- amorphous InGaZnO4 of low density (5.53 g/cm³), Ga atom (bonded to 5 O; to 4 O without the defect; 2.51 Å from the defect) at interstitial H (charge -1; as a hydroxyl; nearest metals Zn at 2.4 Å, Zn at 2.4 Å, Ga at 2.5 Å, In at 2.9 Å and Ga at 2.9 Å): LAK on r2SCAN geometries (remark: such values missed their lab check; a learned potential made the glass; metals trap two of the electrons, and in HSE06 such forms are almost never as stable as charge +1; includes a lasting rearrangement of the glass) C_Q(⁷¹Ga) 21.3 MHz
- non-crystalline Ga2O3, Ga atom (bonded to 5 O; 3.98 Å from the defect) at interstitial H (charge -1; as a hydroxyl; nearest metals Ga at 2.4 Å, Ga at 2.7 Å, Ga at 3.6 Å, Ga at 3.7 Å and Ga at 3.7 Å): HSE06 on r2SCAN geometries (remark: such values missed their lab check; a learned potential made the glass; metals trap two of the electrons, and in HSE06 such forms are almost never as stable as charge +1) C_Q(⁷¹Ga) 17.0 MHz
- a-In–Ga–Zn–O with cation ratio In:Ga:Zn = 1:3:2, Ga atom (bonded to 5 O; 3.66 Å from the defect) at an O vacancy holding one H (charge -1; as H on metal; the missing O was bonded to 3 Ga and 1 Zn; nearest metals Ga at 2.0 Å, Ga at 2.2 Å, Ga at 2.4 Å, Zn at 2.4 Å and Ga at 3.0 Å): LAK on r2SCAN geometries (remark: such values missed their lab check; a learned potential made the glass; it may ionize in a larger cell; metals trap two of the electrons, and in HSE06 such forms are almost never as stable as charge +1; includes a lasting rearrangement of the glass) C_Q(⁷¹Ga) -9.9 MHz
- a-In–Ga–Zn–O with cation ratio In:Ga:Zn = 2:2:1, Ga atom (bonded to 4 O at 1.81 to 1.92 Å), defect-free, quenched sample 2: LAK on r2SCAN geometries (remark: such values missed their lab check; a learned potential made the glass) C_Q(⁷¹Ga) 15.5 MHz